{"formula": "gas-phase reaction AuMe3(thf) → AuMe3 + THF", "case": "thf: tetrahydrofuran", "xc": "a collision-limit estimate on r²SCAN-D4//PBE0-D3(BJ)", "remark": "not checked against measurements", "maximum possible log10 k∞ at 200 °C, k∞ in s⁻¹": 9.8, "maximum possible log10 k∞ at 300 °C, k∞ in s⁻¹": 11.4, "maximum possible log10 k∞ at 400 °C, k∞ in s⁻¹": 12.4}
{"formula": "gas-phase reaction TiCl(NH2)3 → Ti(NH2)3 + Cl", "xc": "a collision-limit estimate on ωB97M(2)//PBE0-D3(BJ)", "remark": "not checked against measurements", "maximum possible log10 k∞ at 200 °C, k∞ in s⁻¹": -31.5, "maximum possible log10 k∞ at 300 °C, k∞ in s⁻¹": -23.0, "maximum possible log10 k∞ at 400 °C, k∞ in s⁻¹": -17.1}
{"formula": "gas-phase reaction SiCl2(OiPr)2 → SiCl2(OiPr) + OiPr", "xc": "a collision-limit estimate on PBE0-D3(BJ)", "remark": "not checked against measurements", "maximum possible log10 k∞ at 200 °C, k∞ in s⁻¹": -31.8, "maximum possible log10 k∞ at 300 °C, k∞ in s⁻¹": -22.6, "maximum possible log10 k∞ at 400 °C, k∞ in s⁻¹": -16.1}
{"formula": "gas-phase reaction WO2(NEtMe)2 → WO2(NEtMe) + NEtMe", "xc": "a collision-limit estimate on CCSD(T)//PBE0-D3(BJ)", "remark": "not checked against measurements", "maximum possible log10 k∞ at 200 °C, k∞ in s⁻¹": -20.2, "maximum possible log10 k∞ at 300 °C, k∞ in s⁻¹": -13.1, "maximum possible log10 k∞ at 400 °C, k∞ in s⁻¹": -8.2}
{"formula": "gas-phase reaction SiMe3(Me-amd) → SiMe2(Me-amd) + Me", "case": "Me-amd: N,N'-dimethylacetamidinato", "xc": "a collision-limit estimate on r²SCAN-D4//PBE0-D3(BJ)", "remark": "not checked against measurements", "maximum possible log10 k∞ at 200 °C, k∞ in s⁻¹": -17.3, "maximum possible log10 k∞ at 300 °C, k∞ in s⁻¹": -11.0, "maximum possible log10 k∞ at 400 °C, k∞ in s⁻¹": -6.6}
{"formula": "gas-phase reaction Lu(NEt2)3 → Lu(NEt2)2 + NEt2", "xc": "a collision-limit estimate on PBE0-D3(BJ)", "remark": "not checked against measurements", "maximum possible log10 k∞ at 200 °C, k∞ in s⁻¹": -16.8, "maximum possible log10 k∞ at 300 °C, k∞ in s⁻¹": -10.3, "maximum possible log10 k∞ at 400 °C, k∞ in s⁻¹": -5.7}
{"formula": "gas-phase reaction Zn(C5Me5)2 → Zn(C5Me5) + C5Me5", "xc": "a collision-limit estimate on r²SCAN-D4//PBE0-D3(BJ)", "remark": "not checked against measurements", "maximum possible log10 k∞ at 200 °C, k∞ in s⁻¹": -3.1, "maximum possible log10 k∞ at 300 °C, k∞ in s⁻¹": 1.1, "maximum possible log10 k∞ at 400 °C, k∞ in s⁻¹": 4.0}
{"formula": "gas-phase reaction Cu(hfac)2(py) → Cu(hfac)2 + pyridine", "case": "hfac: hexafluoroacetylacetonato, py: pyridine", "xc": "a collision-limit estimate on ωB97M(2)//PBE0-D3(BJ)", "remark": "not checked against measurements", "maximum possible log10 k∞ at 200 °C, k∞ in s⁻¹": 9.3, "maximum possible log10 k∞ at 300 °C, k∞ in s⁻¹": 10.8, "maximum possible log10 k∞ at 400 °C, k∞ in s⁻¹": 11.9}
{"formula": "gas-phase reaction BHBr2 → BBr2 + H", "xc": "a collision-limit estimate on r²SCAN-D4//PBE0-D3(BJ)", "remark": "not checked against measurements", "maximum possible log10 k∞ at 200 °C, k∞ in s⁻¹": -28.4, "maximum possible log10 k∞ at 300 °C, k∞ in s⁻¹": -20.5, "maximum possible log10 k∞ at 400 °C, k∞ in s⁻¹": -15.0}
{"formula": "the gas-phase reaction S(NEtMe)2 → S(NEtMe) + NEtMe", "xc": "a collision-limit estimate on ωB97M-V//PBE0-D3(BJ)", "remark": "not checked against measurements", "maximum possible log10 k∞ at 200 °C, k∞ in s⁻¹": -1.2, "maximum possible log10 k∞ at 300 °C, k∞ in s⁻¹": 2.6, "maximum possible log10 k∞ at 400 °C, k∞ in s⁻¹": 5.2}
{"formula": "gas-phase reaction RhF → Rh + F", "xc": "a collision-limit estimate on CCSD(T)//PBE0-D3(BJ)", "remark": "not checked against measurements; spin-orbit coupling is treated only roughly; a ground state's spin is unsure; the program warned about an electronic state", "maximum possible log10 k∞ at 200 °C, k∞ in s⁻¹": -31.8, "maximum possible log10 k∞ at 300 °C, k∞ in s⁻¹": -23.6, "maximum possible log10 k∞ at 400 °C, k∞ in s⁻¹": -17.9}
{"formula": "gas-phase reaction Mo(NtBu)2F2 → Mo(NtBu)2F + F", "xc": "a collision-limit estimate on ωB97M(2)//PBE0-D3(BJ)", "remark": "not checked against measurements", "maximum possible log10 k∞ at 200 °C, k∞ in s⁻¹": -40.3, "maximum possible log10 k∞ at 300 °C, k∞ in s⁻¹": -30.1, "maximum possible log10 k∞ at 400 °C, k∞ in s⁻¹": -23.0}
{"formula": "gas-phase reaction VCl3(OEt) → VCl3 + OEt", "xc": "a collision-limit estimate on PBE0-D3(BJ)", "remark": "not checked against measurements", "maximum possible log10 k∞ at 200 °C, k∞ in s⁻¹": -13.8, "maximum possible log10 k∞ at 300 °C, k∞ in s⁻¹": -7.9, "maximum possible log10 k∞ at 400 °C, k∞ in s⁻¹": -3.8}
{"formula": "gas-phase reaction CoCp(CO)(PH3) → CoCp(CO) + PH3", "xc": "a collision-limit estimate on CCSD(T)//PBE0-D3(BJ)", "remark": "not checked against measurements; a large T1 diagnostic", "maximum possible log10 k∞ at 200 °C, k∞ in s⁻¹": 3.9, "maximum possible log10 k∞ at 300 °C, k∞ in s⁻¹": 6.4, "maximum possible log10 k∞ at 400 °C, k∞ in s⁻¹": 8.2}
{"formula": "gas-phase reaction Y(OSiMe3)3 → Y(OSiMe3)2 + OSiMe3", "xc": "a collision-limit estimate on PBE0-D3(BJ)", "remark": "not checked against measurements", "maximum possible log10 k∞ at 200 °C, k∞ in s⁻¹": -39.0, "maximum possible log10 k∞ at 300 °C, k∞ in s⁻¹": -29.0, "maximum possible log10 k∞ at 400 °C, k∞ in s⁻¹": -22.0}
{"formula": "the gas-phase reaction ScCp2(NEtMe) → ScCp2 + NEtMe", "xc": "a collision-limit estimate on r²SCAN-D4//PBE0-D3(BJ)", "remark": "not checked against measurements", "maximum possible log10 k∞ at 200 °C, k∞ in s⁻¹": -11.6, "maximum possible log10 k∞ at 300 °C, k∞ in s⁻¹": -6.0, "maximum possible log10 k∞ at 400 °C, k∞ in s⁻¹": -2.0}